Tl₂Ge₅S₆ in P2₁, monoclinic was studied in vdW-DF3-opt2, where its formation enthalpy equals -0.32 eV atom⁻¹.